DFT results

Compound, Case, Method, Remark, Result
hexagonal 2H-MoTe2 (P63/mmc) with Mo sites 4.17% occupied by V (5.4×10²⁰ dopants/cm³), "layered bulk, neutral dopants in a periodic supercell, undoped r2SCAN+rVV10 lattice parameters, without SOC", TASK on r2SCAN+rVV10 geometries, not checked against measurements, spectral weight kept by the unfolded band (at the Fermi surface) 61 %; share of the band on V (at the Fermi surface) 13 %; share of the band on the replaced atom before doping (at the Fermi surface) 3.0 %
ZnTe (F-43m) with Br on 6.25% of the Te sites (1.1×10²¹ cm⁻³), "periodic array of neutral dopants, at the undoped r2SCAN+rVV10 lattice, no spin-orbit coupling", LAK on r2SCAN geometries, not checked against measurements, spectral weight kept by the unfolded band (at the Fermi surface) 58 %; share of the band on Br (at the Fermi surface) 5.6 %; share of the band on the replaced atom before doping (at the Fermi surface) 2.8 %